formula & space group & system & method & remark & result \\
\hline
pristine (010) facet of Pnma NiSi (smallest lattice constant b) & - & Cl atom (bonded to Ga) of intact adsorbed GaCl3, coverage 0.89 per nm² & r2SCAN on r2SCAN+rVV10 geometries & the thin slab distorts; the surface is metastable, as it has a lower form; partly dissociated, with a bond stretched by over 18%; at best metastable, as a reacted form is lower; a charge-transfer final state, so the main line may lie higher & Bader charge of Cl with the core hole (hole charge included) 0.07 e; screening electrons gained by the adsorbate with the core hole (Bader count, which overstates charge transfer) 0.64 \\
pristine Co(0001) & - & Cl atom (bonded to W, and to 2 Co of the surface; one of 3 alike) of intact adsorbed WCl5, coverage 1.19 per nm² & r2SCAN on r2SCAN+rVV10 geometries & - & ground-state q$_{Bader}$(Cl) -0.55 e; Bader charge of Cl with the core hole (hole charge included) -0.05 e; screening electrons gained by the adsorbate with the core hole (Bader count, which overstates charge transfer) 0.67; peak-to-peak variation of the initial-state chlorine 2p3/2 shift among like atoms 0.21 eV \\
(OH + H)/Si(100)-(2×1) (one pair per dimer, all OH on one side of the row) & - & Cl atom (in Cl3Sn; bonded to Sn; accepting an H bond from O; one of 3 alike) of reacted SnCl4 (split into Cl3Sn (on Si) and Cl (on Si)), coverage 0.85 per nm² & r2SCAN on r2SCAN+rVV10 geometries & the surface is metastable, as it has a lower form; other products may be lower & ground-state q$_{Bader}$(Cl) -0.56 e; Bader charge of Cl with the core hole (hole charge included) 0.09 e; screening electrons gained by the adsorbate with the core hole (Bader count, which overstates charge transfer) 0.32; peak-to-peak variation of the initial-state chlorine 2p3/2 shift among like atoms 0.11 eV \\
hydroxylated (111) surface of bixbyite-type In$_2$O$_3$ with a bridging OH coverage of 3.4 nm⁻² & - & Cl atom (in Cl5Si2; bonded to Si; accepting an H bond from O) of the adsorbed product of the step O-H* + Si2Cl6 → O-Si(SiCl3)Cl2* + HCl (SiCl3 = trichlorosilyl), coverage 0.56 per nm² & r2SCAN on r2SCAN+rVV10 geometries & the product may have lower forms & ground-state q$_{Bader}$(Cl) -0.75 e; Bader charge of Cl with the core hole (hole charge included) -0.01 e; screening electrons gained by the adsorbate with the core hole (Bader count, which overstates charge transfer) 0.15 \\
hydroxyl-covered monoclinic ZrO$_2$($\bar{1}$11) with a bridging OH density of 4.5 × 10¹⁴ cm⁻² & - & Cl atom (bonded to Ta) of intact adsorbed TaCl5, coverage 0.75 per nm² & r2SCAN on r2SCAN+rVV10 geometries & a bond of the surface opens & ground-state q$_{Bader}$(Cl) -0.58 e; Bader charge of Cl with the core hole (hole charge included) 0.09 e; screening electrons gained by the adsorbate with the core hole (Bader count, which overstates charge transfer) 0.25 \\
(3OH + H$_2$O)/AlN(0001) with one adsorbate on each top-layer Al & - & Cl atom (bonded to Zr; accepting an H bond from O; one of 4 alike) of intact adsorbed ZrCl4, coverage 1.00 per nm² & r2SCAN on r2SCAN+rVV10 geometries & the slab has an unscreened polarization field; the surface is metastable, as it has a lower form; partly dissociated, with a bond stretched by over 18%; a bond of the surface opens & ground-state q$_{Bader}$(Cl) -0.64 e; Bader charge of Cl with the core hole (hole charge included) 0.06 e; screening electrons gained by the adsorbate with the core hole (Bader count, which overstates charge transfer) 0.17; peak-to-peak variation of the initial-state chlorine 2p3/2 shift among like atoms 0.38 eV \\
titanium carbide & Fm$\bar{3}$m & bound Cl–vacancy pair, with the vacancy on the C site,, Cl next to 6 Ti and 12 C & r2SCAN meta-GGA & - & Bader charge on Cl -0.87 e; volume of the Cl atom's Bader basin 15.2 Å3 \\
bare Ru(0001) & - & Cl atom (bonded to 3 Ru of the surface; one of 2 alike) of reacted WCl6 (split into Cl4W (on Ru) and 2 × Cl (on Ru)), coverage 0.99 per nm² & r2SCAN on r2SCAN+rVV10 geometries & other products may be lower & ground-state q$_{Bader}$(Cl) -0.46 e; Bader charge of Cl with the core hole (hole charge included) -0.01 e; screening electrons gained by the adsorbate with the core hole (Bader count, which overstates charge transfer) 0.67; peak-to-peak variation of the initial-state chlorine 2p3/2 shift among like atoms 0.06 eV \\
hydroxylated w-ZnO(0001) with a bridging OH coverage of 5.6 nm⁻² & - & Cl atom (bonded to Cl, and to O of the surface) of intact adsorbed Cl2, coverage 0.92 per nm² & r2SCAN on r2SCAN+rVV10 geometries & the slab has an unscreened polarization field; partly dissociated, with a bond stretched by over 18%; at best metastable, as a reacted form is lower; a bond of the surface opens; less sure, as electrons probably drifted into a level that the hole pulls down & Bader charge of Cl with the core hole (hole charge included) 0.32 e; screening electrons gained by the adsorbate with the core hole (Bader count, which overstates charge transfer) 0.62 \\
bare TiN(100) & - & Cl atom (bonded to Mo) of intact adsorbed MoOCl4, coverage 0.86 per nm² & r2SCAN on r2SCAN+rVV10 geometries & partly dissociated, with a bond stretched by over 18%; may be in another magnetic state & ground-state q$_{Bader}$(Cl) -0.53 e \\
bare 4H-SiC(11-20) & - & Cl atom (in ClH2Si; bonded to Si, and to Si of the surface) of reacted SiH2Cl2 (split into ClH2Si (on C and Si) and Cl (on Si)), coverage 0.93 per nm² & r2SCAN on r2SCAN+rVV10 geometries & other products may be lower & ground-state q$_{Bader}$(Cl) -0.76 e; Bader charge of Cl with the core hole (hole charge included) -0.06 e; screening electrons gained by the adsorbate with the core hole (Bader count, which overstates charge transfer) 0.28 \\
fluorinated m-HfO$_2$(001) with 7.6 bridging F/nm² & - & Cl atom (bonded to Cl) of intact adsorbed Cl2, coverage 0.95 per nm² & r2SCAN on r2SCAN+rVV10 geometries & one of several forms of this termination; the surface is metastable, as it has a lower form; less sure, as electrons probably drifted into a level that the hole pulls down & Bader charge of Cl with the core hole (hole charge included) 0.39 e; screening electrons gained by the adsorbate with the core hole (Bader count, which overstates charge transfer) 0.42 \\
pristine Ir(111) & - & Cl atom (bonded to Nb) of intact adsorbed NbCl5, coverage 0.98 per nm² & r2SCAN on r2SCAN+rVV10 geometries & - & ground-state q$_{Bader}$(Cl) -0.52 e \\
HfC & Fm-3m & Cl trapped at a vacancy of Hf, Cl next to 5 Hf and 5 C, host C displaced off the lattice sites & r2SCAN meta-GGA & - & Bader charge on Cl -0.84 e; volume of the Cl atom's Bader basin 17.7 Å3 \\
pristine Rh(111) & - & Cl atom (in Cl2Ti; bonded to Ti, and to Rh of the surface; one of 2 alike) of the adsorbed product of the step TiCl3* → TiCl2* + Cl* (earlier: TiCl4 dissociates at its bond to Cl), coverage 1.01 per nm² & r2SCAN on r2SCAN+rVV10 geometries & the product may have lower forms & ground-state q$_{Bader}$(Cl) -0.59 e; Bader charge of Cl with the core hole (hole charge included) -0.03 e; screening electrons gained by the adsorbate with the core hole (Bader count, which overstates charge transfer) 0.64 \\
tantalum diboride & P6/mmm & bound Cl–vacancy pair, with the vacancy on the Ta site,, Cl next to 10 B and 2 Ta & r2SCAN meta-GGA & the real crystal is probably full of vacancies, unlike this ideal one & Bader charge on Cl -0.57 e; volume of the Cl atom's Bader basin 13.2 Å3 \\
(OH + H)/Ge(100)-(2×1) (one pair per dimer, all OH on one side of the row) & - & Cl atom (in Cl3Si; bonded to Si; one of 3 alike) of reacted SiHCl3 (split into Cl3HOSi (with OH from the slab, with no bond to the surface) and H (on Ge)), coverage 0.78 per nm² & r2SCAN on r2SCAN+rVV10 geometries & other products may be lower & ground-state q$_{Bader}$(Cl) -0.75 e; Bader charge of Cl with the core hole (hole charge included) 0.03 e; screening electrons gained by the adsorbate with the core hole (Bader count, which overstates charge transfer) 0.10 \\
zinc-blende ZnS(110), with one H2S for each top Zn, a third of them split into SH and H & - & Cl atom (in Cl4Hf; bonded to Hf, and to Zn of the surface) of reacted HfCl4 (turned into Cl4H2HfS (with H2S from the slab, on S and Zn)), coverage 0.82 per nm² & r2SCAN on r2SCAN+rVV10 geometries & the surface is metastable, as it has a lower form; other products may be lower & ground-state q$_{Bader}$(Cl) -0.68 e; Bader charge of Cl with the core hole (hole charge included) 0.00 e; screening electrons gained by the adsorbate with the core hole (Bader count, which overstates charge transfer) 0.20 \\
Nb2N & P-31m & Cl migration by the interstitial mechanism, at rest Cl takes a site of N and pushes that atom out, at the highest saddle for diffusion in three dimensions, Cl next to 5 Nb and 3 N & r2SCAN meta-GGA & - & Bader charge on Cl -0.78 e; volume of the Cl atom's Bader basin 13.9 Å3 \\
clean β-Si$_3$N$_4$(0001) surface & - & Cl atom (bonded to Si, and to Si of the surface; Cl-Si 2.48 Å, Cl-surface Si 2.08 Å) of intact adsorbed Si2Cl6, coverage 0.67 per nm² & r2SCAN on r2SCAN+rVV10 geometries & the surface is metastable, as it has a lower form; partly dissociated, with a bond stretched by over 18%; at best metastable, as a reacted form is lower & ground-state q$_{Bader}$(Cl) -0.72 e; Bader charge of Cl with the core hole (hole charge included) -0.03 e; screening electrons gained by the adsorbate with the core hole (Bader count, which overstates charge transfer) 0.23 \\
a-SiO$_2$ with 2.1 OSiMe3/nm² and 2.1 OH/nm² & - & Cl atom (bonded to Hf; Cl-Hf 2.40 Å; one of 2 alike) of intact adsorbed HfCl4, coverage 0.69 per nm² & r2SCAN on r2SCAN+rVV10 geometries & one small patch, and a learned potential made the glass; the surface is metastable, as it has a lower form & ground-state q$_{Bader}$(Cl) -0.66 e; Bader charge of Cl with the core hole (hole charge included) 0.06 e; screening electrons gained by the adsorbate with the core hole (Bader count, which overstates charge transfer) 0.11 \\
dimolybdenum carbide & Pbcn & bound Cl–vacancy pair, with the vacancy on the C site,, Cl next to 6 Mo & r2SCAN meta-GGA & - & Bader charge on Cl -1.02 e; volume of the Cl atom's Bader basin 13.4 Å3 \\
zirconium disilicide & Cmcm & interstitial Cl (Cl$_\text{i}$) diffusion, at rest Cl takes a site of Si and pushes that atom out, at the highest saddle for diffusion in three dimensions, Cl next to 2 Si and 3 Zr, host Si displaced off the lattice sites & r2SCAN meta-GGA & - & Bader charge on Cl -1.04 e; volume of the Cl atom's Bader basin 15.9 Å3 \\
bare GaN(10-10) & - & Cl atom (in Cl2HSi; bonded to Si) of reacted SiHCl3 (split into Cl2HSi (on Ga and N) and Cl (on Ga)), coverage 1.01 per nm² & r2SCAN on r2SCAN+rVV10 geometries & other products may be lower & ground-state q$_{Bader}$(Cl) -0.74 e; Bader charge of Cl with the core hole (hole charge included) 0.02 e; screening electrons gained by the adsorbate with the core hole (Bader count, which overstates charge transfer) 0.19 \\